DFT results

PET-OMat-S (machine-learned potential) gives Ta<sub>5</sub>Nb<sub>3</sub>N<sub>6</sub> (C2/m) a Hill shear modulus of 143.8 GPa, a VRH Young's modulus of 369.4 GPa, a Hill-averaged Poisson ratio of 0.284, a longitudinal wave speed c<sub>L</sub> in a polycrystal of 6.190 km s⁻¹, a transverse wave speed c<sub>T</sub> in a polycrystalline solid of 3.397 km s⁻¹ and a θ<sub>D</sub> from elastic constants of 491.6 K.
MEAM (force field) predicts that MnCo2Ni8 (C2/m) has a Hill shear modulus of 83.58 GPa, a VRH Young's modulus of 218.7 GPa, a Hill-averaged Poisson ratio of 0.308, a longitudinal wave speed c<sub>L</sub> in a polycrystal of 5.879 km s⁻¹, a transverse wave speed c<sub>T</sub> in a polycrystalline solid of 3.094 km s⁻¹ and a θ<sub>D</sub> from elastic constants of 461.6 K.
MACE-MPA-0 (machine-learned potential) predicts that BaSrZr<sub>3</sub>O<sub>8</sub> (Cm) has a Hill shear modulus of 37.86 GPa, a VRH Young's modulus of 100.7 GPa, a Hill-averaged Poisson ratio of 0.329, a longitudinal wave speed c<sub>L</sub> in a polycrystal of 5.552 km s⁻¹, a transverse wave speed c<sub>T</sub> in a polycrystalline solid of 2.800 km s⁻¹ and a θ<sub>D</sub> from elastic constants of 366.6 K.
MACE-MPA-0 (machine-learned potential) predicts that LaInGeN<sub>2</sub>O<sub>2</sub> (P3m1) (remark: doubtful: the cell is unstable against strain in DFT) has a Hill shear modulus of 11.47 GPa, a VRH Young's modulus of 33.19 GPa, a C11 of 123.6 GPa, a C12 of 102.3 GPa, a C13 of 74.28 GPa and a C33 of 200.2 GPa.
MACE-MPA-0 (machine-learned potential) predicts that Cd<sub>2</sub>PtO<sub>4</sub> (Cmmm) has a Hill shear modulus of 37.93 GPa, a VRH Young's modulus of 101.2 GPa, a Hill-averaged Poisson ratio of 0.334, a longitudinal wave speed c<sub>L</sub> in a polycrystal of 4.406 km s⁻¹, a transverse wave speed c<sub>T</sub> in a polycrystalline solid of 2.200 km s⁻¹ and a θ<sub>D</sub> from elastic constants of 300.3 K.
SevenNet-0 (machine-learned potential) predicts that Y<sub>2</sub>ScFe<sub>9</sub> (R-3m) has a Hill shear modulus of 42.37 GPa, a VRH Young's modulus of 110.7 GPa, a C11 of 157.8 GPa, a C12 of 65.78 GPa, a C13 of 64.49 GPa and a C33 of 153.8 GPa.
PET-MAD-S 1.6 (machine-learned potential) gives In<sub>5</sub>GaP<sub>4</sub>Sb<sub>2</sub> (Pmm2) a Hill shear modulus of 28.02 GPa, a VRH Young's modulus of 72.40 GPa, a Hill-averaged Poisson ratio of 0.292, an empirically estimated Vickers hardness of 4.231 GPa, a longitudinal wave speed c<sub>L</sub> in a polycrystal of 4.330 km s⁻¹ and a transverse wave speed c<sub>T</sub> in a polycrystalline solid of 2.347 km s⁻¹.
PET-OMat-S (machine-learned potential) predicts that CeFe3B2 (P6/mmm, No. 191) has a Hill shear modulus of 100.5 GPa, a VRH Young's modulus of 257.8 GPa, a C11 of 328.1 GPa, a C12 of 141.0 GPa, a C13 of 127.2 GPa and a C33 of 337.1 GPa.
r²SCAN+rVV10 gives tin(IV) sulfide (SnS<sub>2</sub>) (R-3m) a Hill shear modulus of 22.89 GPa, a VRH Young's modulus of 56.61 GPa, a C11 of 135.4 GPa, a C12 of 35.70 GPa and a C13 of 11.37 GPa.
PBEsol gives Na<sub>3</sub>Ca<sub>3</sub>Sb<sub>2</sub>Bi (P-62m) (lattice fixed to that of Na<sub>3</sub>Sr<sub>3</sub>Sb<sub>2</sub>Bi) a Hill shear modulus of 17.72 GPa, a VRH Young's modulus of 41.78 GPa, a C11 of 43.70 GPa, a C12 of 10.36 GPa and a C13 of 8.85 GPa.
SevenNet-0 (machine-learned potential) gives TaNbAsP (Cm) a Hill shear modulus of 58.56 GPa, a VRH Young's modulus of 157.2 GPa, a Hill-averaged Poisson ratio of 0.343, a longitudinal wave speed c<sub>L</sub> in a polycrystal of 5.129 km s⁻¹, a transverse wave speed c<sub>T</sub> in a polycrystalline solid of 2.510 km s⁻¹ and a θ<sub>D</sub> from elastic constants of 326.7 K.
HSE06 gives Cs<sub>2</sub>NaFeF<sub>6</sub> (Fm-3m) a Hill shear modulus of 17.81 GPa, a VRH Young's modulus of 46.03 GPa, a C11 of 51.40 GPa, a C12 of 29.73 GPa, a C44 of 24.84 GPa and a maximum spin magnetic moment on a single atom of 4.274 μB.
PET-OMat-S (machine-learned potential) gives Ti<sub>6</sub>PdSn (P-3) a Hill shear modulus of 52.99 GPa, a VRH Young's modulus of 138.7 GPa, a highest Γ-point phonon frequency of the simulation cell of 312.0 1/cm, an energy difference ΔE with respect to the Pm-3 ordered configuration of -6.445 meV per atom, a Hill-averaged Poisson ratio of 0.309 and a longitudinal wave speed c<sub>L</sub> in a polycrystal of 5.550 km s⁻¹.
MACE-MPA-0 (machine-learned potential) gives BaCd<sub>2</sub> (Imma) a Hill shear modulus of 10.96 GPa, a VRH Young's modulus of 28.15 GPa, a Hill-averaged Poisson ratio of 0.284, a longitudinal wave speed c<sub>L</sub> in a polycrystal of 2.449 km s⁻¹, a transverse wave speed c<sub>T</sub> in a polycrystalline solid of 1.345 km s⁻¹ and a θ<sub>D</sub> from elastic constants of 139.0 K.
PET-OMat-S (machine-learned potential) gives Ti<sub>3</sub>NbCoAl<sub>5</sub> (P4mm) a Hill shear modulus of 71.38 GPa, a VRH Young's modulus of 179.4 GPa, a C11 of 223.1 GPa, a C12 of 57.34 GPa, a C13 of 95.59 GPa and a C33 of 166.2 GPa.
CHGNet 0.3.0 (machine-learned potential) gives zinc fluorozirconate (ZnZrF<sub>6</sub>) (R-3m) (lattice fixed to that of CdZrF<sub>6</sub>) a Hill shear modulus of 21.80 GPa, a VRH Young's modulus of 59.02 GPa, a Hill-averaged Poisson ratio of 0.353, a longitudinal wave speed c<sub>L</sub> in a polycrystal of 5.589 km s⁻¹, a transverse wave speed c<sub>T</sub> in a polycrystalline solid of 2.660 km s⁻¹ and a θ<sub>D</sub> from elastic constants of 338.5 K.